Computed values

With DD-r²SCAN, we obtain for the W_Hf–H_i center in ordered Hf0.5Zr0.5O2 in Pc (total magnetic moment 0 μB for q = +3 and 1 μB for q = +2) (remark: the pair isn't bound at some charges; such barriers missed their lab check, and real ones can be far lower) an activation barrier for capture of an electron at charge +3, Marcus model of 1.10 eV.
Calculations on the Au_Zr defect in monoclinic ZrO2 in P21/c (spin-polarized, total moment 1 μB at charge state +2 and 0 μB at charge state +1, not the lowest-energy structure but a metastable one at charge state +1) with hybrid DFT (HSE06) (remark: the host also self-traps holes; from an extrapolated curve; such barriers missed their lab check, and real ones can be far lower) yield a nonradiative hole capture barrier in the Marcus approximation, charge state +1 before capture of 0.12 eV.
With DD-r²SCAN, we obtain for N on O's site next to Ta on Hf's site in monoclinic HfO2 in P21/c (on the O site with 3 Hf neighbours at a mean 2.08 Å, net spin 0 μB at charge +2 and 1 μB at charge +1) (remark: one charge is never the lowest (negative U); a lower electronic state was found; the carrier changes its orbital on the way; one vibration describes it poorly; such barriers missed their lab check, and real ones can be far lower) an activation barrier for capture of an electron at charge +2, Marcus model of 0.27 eV.
Calculations on Fe on Ti's site in rutile TiO2 in P42/mnm (net spin 5 μB at charge -1 and 4 μB at charge -2) with HISS (remark: depends on the cell's size; such barriers missed their lab check, and real ones can be far lower) yield an activation barrier for capture of an electron at charge -1, Marcus model of 0.02 eV.
With HISS, we obtain for the Sb_Si–Va_Si center in zinc-blende Si0.5Ge0.5 (chemically ordered alloy, total spin moment of 1 μ_B in the 0 charge state and 2 μ_B in the -1 charge state) (remark: the same atoms are lower as another defect; the spin is unsure; such barriers missed their lab check, and real ones can be far lower) an activation barrier for capture of an electron at charge 0, Marcus model of 0.48 eV.
With HISS, we obtain for the Zn_In–Va_In center in c-In2O3 (In sites with 6 O ligands, mean bond length 2.18 Å, and 6 O ligands, mean bond length 2.19 Å, net spin moment 4 μB when the charge is +2 and 3 μB when it is +1) (remark: the same atoms are lower as another defect; the spin is unsure; such barriers missed their lab check, and real ones can be far lower) an activation barrier for capture of an electron at charge +2, Marcus model of 0.39 eV.
With DD-r²SCAN, we obtain for the N_O–Va_Zn center in indium gallium zinc oxide (InGaZnO4) in P2/m (cation-ordered model, O sublattice site surrounded by 2 Ga + 2 Zn at 1.99 Å on average, spin moment 1 μB at charge +2 and 2 μB at charge +1, higher-energy local minimum at charge +2) (remark: the same atoms are lower as another defect; the carrier changes its orbital on the way; such barriers missed their lab check, and real ones can be far lower) an activation barrier for capture of an electron at charge +2, Marcus model of 0.05 eV and a nonradiative hole capture barrier in the Marcus approximation, charge state +1 before capture of 0.00 eV.
Calculations on Si on Ga's site next to a vacancy of Ga in wurtzite GaN in P63mc (net spin 1 μB at charge +1 and 2 μB at charge 0) with hybrid DFT (HSE06) (remark: the spin is unsure; may be a broken-symmetry spin state; the carrier's state changes on the way, so the curve is extrapolated; the carrier changes its orbital on the way; such barriers missed their lab check, and real ones can be far lower) yield an activation barrier for capture of an electron at charge +1, Marcus model of 1.37 eV.
With HISS, we obtain for the Zr_Si–Va_Si center in α-quartz SiO2 in P3221 (total magnetic moment 1 μB for q = +1 and 0 μB for q = 0) (remark: the carrier changes its orbital on the way; such barriers missed their lab check, and real ones can be far lower) a nonradiative hole capture barrier in the Marcus approximation, charge state 0 before capture of 0.01 eV.
Calculations on a vacancy of Si next to interstitial O in 4H-SiC in P63mc (on the hexagonal site of Si, net spin 0 μB at charge 0 and 1 μB at charge -1) with DD-r²SCAN (remark: the same atoms are lower as another defect; the spin is unsure; may be a broken-symmetry spin state; such barriers missed their lab check, and real ones can be far lower) yield a nonradiative hole capture barrier in the Marcus approximation, charge state -1 before capture of 1.49 eV.
Calculations on the Mg_Ga–H_i center in gallium arsenide (GaAs) (spin-polarized, total moment 1 μB at charge state -1 and 0 μB at charge state -2, not the lowest-energy structure but a metastable one at charge state -1) with hybrid DFT (HSE06) (remark: one charge is never the lowest (negative U); the pair isn't bound at some charges; depends on the cell's size; from an extrapolated curve; such barriers missed their lab check, and real ones can be far lower) yield an activation barrier for capture of an electron at charge -1, Marcus model of 1.85 eV, a classical barrier to hole trapping by the defect in charge state -2, from configuration-coordinate curves of 0.22 eV and a nonradiative hole capture barrier in the Marcus approximation, charge state -2 before capture of 0.08 eV.
With HISS, we obtain for the Na_Ga defect in β-Ga2O3 (Ga site type: 6 × O at mean 2.00 Å, spin polarization 0 μB at q = 0 and 1 μB at q = -1) (remark: a lower electronic state was found; one vibration describes it poorly; from an extrapolated curve; such barriers missed their lab check, and real ones can be far lower) an activation barrier for capture of an electron at charge 0, Marcus model of 0.02 eV.
With DFT (r2SCAN), we obtain for the C_O defect in magnesium oxide (MgO) (total magnetic moment 0 μB for q = +4 and 1 μB for q = +3) (remark: it has rearranged away from the named sites; one charge is never the lowest (negative U); an unsure charge correction; the carrier changes its orbital on the way; such barriers missed their lab check, and real ones can be far lower) an activation barrier for capture of an electron at charge +4, Marcus model of 0.42 eV, a classical barrier to hole trapping by the defect in charge state +3, from configuration-coordinate curves of 0.16 eV and a nonradiative hole capture barrier in the Marcus approximation, charge state +3 before capture of 0.16 eV.
With DFT (r2SCAN), we obtain for Sn on Y's site in cubic Y2O3 in Ia-3 (on the Y site with 6 O neighbours at a mean 2.28 Å, net spin 0 μB at charge +1 and 1 μB at charge 0) (remark: one charge is never the lowest (negative U); the host also self-traps holes; from an extrapolated curve; such barriers missed their lab check, and real ones can be far lower) a nonradiative hole capture barrier in the Marcus approximation, charge state 0 before capture of 1.40 eV.
With HISS, we obtain for Au on Si's site next to Sn on Si's site in diamond cubic Si in Fd-3m (net spin 1 μB at charge 0 and 0 μB at charge -1) (remark: such barriers missed their lab check, and real ones can be far lower) an activation barrier for capture of an electron at charge 0, Marcus model of 0.18 eV and a nonradiative hole capture barrier in the Marcus approximation, charge state -1 before capture of 0.97 eV.
With DD-r²SCAN, we obtain for the Mn_B defect in c-BAs (total magnetic moment 3 μB for q = +1 and 4 μB for q = 0) (remark: may be a broken-symmetry spin state; such barriers missed their lab check, and real ones can be far lower) a nonradiative hole capture barrier in the Marcus approximation, charge state 0 before capture of 0.00 eV.
With hybrid DFT (HSE06), we obtain for the Nb_Ga defect in gallium phosphide (GaP) (total magnetic moment 2 μB for q = 0 and 1 μB for q = -1) (remark: the spin is unsure; such barriers missed their lab check, and real ones can be far lower) an activation barrier for capture of an electron at charge 0, Marcus model of 0.00 eV.
Calculations on the Ga_Al–Va_O center in alpha-Al2O3 in R-3c (spin-polarized, total moment 0 μB at charge state +2 and 1 μB at charge state +1, not the lowest-energy structure but a metastable one at charge state +2) with HISS (remark: one charge is never the lowest (negative U); such barriers missed their lab check, and real ones can be far lower) yield an activation barrier for capture of an electron at charge +2, Marcus model of 2.19 eV, a classical barrier to hole trapping by the defect in charge state +1, from configuration-coordinate curves of 0.78 eV and a nonradiative hole capture barrier in the Marcus approximation, charge state +1 before capture of 0.72 eV.
Calculations on Ag on Ge's site in rutile GeO2 in P42/mnm (net spin 0 μB at charge +1 and 1 μB at charge 0, in a metastable form at charge +1) with hybrid DFT (HSE06) (remark: such barriers missed their lab check, and real ones can be far lower) yield an activation barrier for capture of an electron at charge +1, Marcus model of 1.22 eV, a classical barrier to hole trapping by the defect in charge state 0, from configuration-coordinate curves of 0.00 eV and a nonradiative hole capture barrier in the Marcus approximation, charge state 0 before capture of 0.00 eV.
Calculations on the Cr_Zn defect in zinc selenide (ZnSe) (total magnetic moment 3 μB for q = +1 and 4 μB for q = 0) with hybrid DFT (HSE06) (remark: such barriers missed their lab check, and real ones can be far lower) yield an activation barrier for capture of an electron at charge +1, Marcus model of 1.91 eV and a nonradiative hole capture barrier in the Marcus approximation, charge state 0 before capture of 0.01 eV.
Calculations on the Ge_Si–P_Si center in β-Si3N4 (spin-polarized, total moment 0 μB at charge state -1 and 1 μB at charge state -2, not the lowest-energy structure but a metastable one at charge state -2) with hybrid DFT (HSE06) (remark: it has rearranged away from the named sites; one charge is never the lowest (negative U); from an extrapolated curve; such barriers missed their lab check, and real ones can be far lower) yield an activation barrier for capture of an electron at charge -1, Marcus model of 0.19 eV.
Calculations on the Rh_Ti defect in tetragonal SrTiO3 in I4/mcm (total magnetic moment 3 μB for q = +2 and 2 μB for q = +1) with DD-r²SCAN (remark: the carrier changes its orbital on the way; depends on the cell's size; may include a distortion of the host itself; such barriers missed their lab check, and real ones can be far lower) yield an activation barrier for capture of an electron at charge +2, Marcus model of 1.55 eV, a classical barrier to hole trapping by the defect in charge state +1, from configuration-coordinate curves of 0.00 eV and a nonradiative hole capture barrier in the Marcus approximation, charge state +1 before capture of 0.00 eV.